Crystal & Case & Theory & Remark & Result \\
\hline
ZrCl₄ on the (0001) face of low-quartz SiO₂ bearing 9.7 geminal silanol groups per nm² & not dissociated, surface concentration 0.70E14 cm-2 & r2SCAN+rVV10 & this method missed its lab check & adsorption energy (negative if bound) -1.18 eV \\
ZrCl₄ on the bare CoSi₂(111) surface, terminated by a complete Si-Co-Si trilayer & not dissociated, surface concentration 0.91E14 cm-2 & rev-vdW-DF2 & not checked against measurements; at best metastable, as a reacted form is lower in r2SCAN+rVV10 & adsorption energy (negative if bound) -0.99 eV \\
phenol adsorbed on Si(100)-(2×1), with one Cl on each dimer atom & not dissociated, surface concentration 0.85E14 cm-2 & HSE06-D3//r2SCAN+rVV10 & not checked against measurements & adsorption energy (negative if bound) -0.37 eV \\
HBr on bare TiN(111) (Ti termination) & not dissociated, surface concentration 1.08E14 cm-2 & vdW-DF2 & the same calculation in r2SCAN+rVV10 missed its lab check; at best metastable, as a reacted form is lower in r2SCAN+rVV10 & adsorption energy (negative if bound) -0.32 eV \\
Al(CH3)3 adsorbed on Al-terminated RuAl(100) precovered with 1.9 tmm per nm² & 1.07 nm² cell, tmm: trimethylenemethane & optB88-vdW//rev-vdW-DF2 & the same calculation in rev-vdW-DF2 missed its lab check on clean surfaces & adsorption energy (negative if bound) -1.53 eV; change in adsorption energy from the clean surface (positive if weaker) -0.06 eV \\
C₂H₂ adsorbed on the Si-terminated (112) surface of tetragonal MoSi₂ & - & optB88-vdW//rev-vdW-DF2 & the same calculation in rev-vdW-DF2 missed its lab check & adsorption energy (negative if bound) -2.24 eV; formation energy (against CH4(g) and H2(g)) 2.19 eV \\
SiI₄ on the bare (001) surface of TiSi₂ in the C54 structure & not dissociated, surface concentration 0.64E14 cm-2 & r2SCAN+rVV10 & not checked against measurements; partly dissociated, with a bond stretched by over 18%; the thin slab distorts; the surface is metastable, as it has a lower form; at best metastable, as a reacted form is lower in r2SCAN+rVV10; a bond of the surface opens & adsorption energy (negative if bound) -3.46 eV \\
Hf(NMe2)4 adsorbed on hydroxylated monoclinic HfO2(-111), with 2.3 terminal OH, 2.3 bridging OH and 2.3 H2O per nm² & not dissociated, surface concentration 0.76E14 cm-2 & HSE06-D3//r2SCAN+rVV10 & not checked against measurements; at best metastable, as a reacted form is lower in r2SCAN+rVV10; a bond of the surface opens & adsorption energy (negative if bound) -1.81 eV \\
Br-precovered Mo(110) (6.2 Br per nm²) with adsorbed H₂ & 1.12 nm² of surface per periodic cell & rev-vdW-DF2 & this method missed its lab check on clean surfaces & adsorption energy (negative if bound) -0.32 eV \\
H2S adsorbed on Ge(111), with one Cl on each top Ge atom & coverage 0.80 per nm², intact & HSE06-D3//r2SCAN+rVV10 & not checked against measurements & adsorption energy (negative if bound) -0.17 eV \\
SiH₄ on β-Si₃N₄(0001) terminated by 6.0 Si-H plus 6.0 NH per nm² & not dissociated, surface concentration 0.67E14 cm-2 & ωB97M-V//r2SCAN+rVV10 & not checked against measurements & adsorption energy (negative if bound) -0.27 eV \\
SiCl₄ adsorbed on hydroxylated m-ZrO₂(-111), 4.5 bridging OH nm⁻² & not dissociated, surface concentration 0.75E14 cm-2 & RPA+rSE@PBEsol//r2SCAN+rVV10 & not checked against measurements; partly dissociated, with a bond stretched by over 18%; a bond of the surface opens & adsorption energy (negative if bound) -2.01 eV \\
SiH3(NMe2) adsorbed on a free monolayer of h-BN & coverage 0.74 per nm², intact & RPBE-D3//r2SCAN+rVV10 & not checked against measurements & adsorption energy (negative if bound) -0.41 eV \\
IrH(PF₃)₄ adsorbed on Si-terminated IrSi(011) (axes b < a < c) & - & RPBE//rev-vdW-DF2 & the same calculation in rev-vdW-DF2 missed its lab check & adsorption energy (negative if bound) 0.70 eV; formation energy (against Ir(s), HF(g), PH3(g) and H2(g)) -5.08 eV \\
InMe3 adsorbed on fluorinated rutile TiO2(110), with 5.2 terminal F and 5.2 bridging F per nm² & not dissociated, surface concentration 0.87E14 cm-2 & HSE06-D3//r2SCAN+rVV10 & not checked against measurements; partly dissociated, with a bond stretched by over 18%; the gap nearly closes, so it's sensitive to the cell and method; depends on the slab's thickness; the surface is metastable, as it has a lower form; at best metastable, as a reacted form is lower in r2SCAN+rVV10 & adsorption energy (negative if bound) -1.11 eV \\
CH₂ICHO_ads on ruthenium (0001) & - & rev-vdW-DF2 & this method missed its lab check; some starts fell apart, so it may be short-lived & adsorption energy (negative if bound) -2.14 eV; formation energy (against H2O(g), CH4(g), HI(g) and H2(g)) 1.01 eV \\
PH₃_ads on rhodium (111) & - & RPBE//rev-vdW-DF2 & the same calculation in rev-vdW-DF2 missed its lab check & adsorption energy (negative if bound) -1.14 eV \\
TiCl₄ on the clean bixbyite Y₂O₃(111) surface & not dissociated, surface concentration 0.52E14 cm-2 & HSE06-D3//r2SCAN+rVV10 & not checked against measurements; at best metastable, as a reacted form is lower in r2SCAN+rVV10 & adsorption energy (negative if bound) -4.02 eV \\
Ta(CH₃O)₅ adsorbed on the Al-terminated (110) face of Al₃Ta after preadsorption of 7.5 CH₃ species per nm² & 1.86 nm² of surface per periodic cell & r2SCAN+rVV10//rev-vdW-DF2 & the same calculation in rev-vdW-DF2 missed its lab check on clean surfaces & adsorption energy (negative if bound) -0.67 eV \\
AlMeCl2 adsorbed on Si0.5Ge0.5(100)-(2×1), with one H on each dimer atom & not dissociated, surface concentration 0.82E14 cm-2 & r2SCAN+rVV10 & not checked against measurements; one random arrangement of the alloy; counts from the monomer, though the vapour can be largely dimers & adsorption energy (negative if bound) -0.75 eV \\
butanal adsorbed on bare Cu2O(111) & not dissociated, surface concentration 0.81E14 cm-2 & r2SCAN+rVV10 & - & adsorption energy (negative if bound) -1.33 eV \\
Co(CO)₃(NO) adsorbate on the Al/Co-terminated CoAl(110) facet & - & r2SCAN+rVV10//rev-vdW-DF2 & the same calculation in rev-vdW-DF2 missed its lab check; some starts fell apart, so it may be short-lived; the slab's lower magnetic state isn't used & adsorption energy (negative if bound) -3.20 eV; formation energy (against Co(s), CH4(g), H2O(g), NH3(g) and H2(g)) 6.86 eV \\
N,N'-diisopropylacetamidine adsorbed on hydroxylated α-Al2O3(0001), with 15.3 bridging OH per nm² & not dissociated, surface concentration 0.73E14 cm-2 & rev-vdW-DF2//r2SCAN+rVV10 & not checked against measurements & adsorption energy (negative if bound) -0.79 eV \\
ZnF2 adsorbed on W(110) & - & optB88-vdW//rev-vdW-DF2 & the same calculation in rev-vdW-DF2 missed its lab check; an adsorbate has partly split; some starts fell apart, so it may be short-lived & adsorption energy (negative if bound) -2.75 eV; formation energy (against Zn(s), HF(g) and H2(g)) -2.45 eV \\
acetylacetone (enol) adsorbed on bare α-MoO3(010) & not dissociated, surface concentration 0.77E14 cm-2 & RPBE-D3//r2SCAN+rVV10 & - & adsorption energy (negative if bound) -0.34 eV \\
CH₃N(CH₃)CH₂C(CH₃)O adsorbate on the Al/Ni-terminated NiAl(110) facet & - & RPBE//rev-vdW-DF2 & the same calculation in rev-vdW-DF2 missed its lab check & adsorption energy (negative if bound) 0.18 eV; formation energy (against CH4(g), H2O(g), NH3(g) and H2(g)) 6.56 eV \\
SiBr₂I₂ adsorbed on the (10-12) facet of TaSi₂ with Si as the terminating layer & - & r2SCAN+rVV10//rev-vdW-DF2 & the same calculation in rev-vdW-DF2 missed its lab check & adsorption energy (negative if bound) -0.65 eV; formation energy (against HBr(g), SiH4(g), HI(g) and H2(g)) -3.58 eV \\
I2 adsorbed on the (111) facet of NiSi₂ with Si as the terminating layer & - & optB88-vdW//rev-vdW-DF2 & the same calculation in rev-vdW-DF2 missed its lab check & adsorption energy (negative if bound) -0.98 eV; formation energy (against HI(g) and H2(g)) -1.03 eV \\
HfCl₄ adsorbed on AlN(10-10) carrying a single OH on every top-layer Al and a single H on every top-layer N & not dissociated, surface concentration 1.08E14 cm-2 & rev-vdW-DF2//r2SCAN+rVV10 & not checked against measurements; the surface is metastable, as it has a lower form & adsorption energy (negative if bound) -2.06 eV \\
atomic Cl adsorbed on bare Ir(111) & coverage 0.98 per nm² & rev-vdW-DF2 & the same calculation in r2SCAN+rVV10 missed its lab check & adsorption energy (negative if bound) -3.14 eV; adsorption energy (against half a free Cl2 molecule) -1.73 eV \\